Task: estimate the DFT-r2SCAN result for U3Fe2Si7 (Cmmm).
Answer: Fermi-level DOS including spin-orbit effects 0.68 per eV per atom